Task: estimate the PBE0-D3(BJ)//ωB97X-D3(BJ) result for the gas-phase dissociative electron attachment e⁻ + AlMe2(NEt2) → AlMe(NEt2)⁻ + CH3 (remark: not checked against measurements).
Answer: thermochemical threshold energy at 0 K 2.50 eV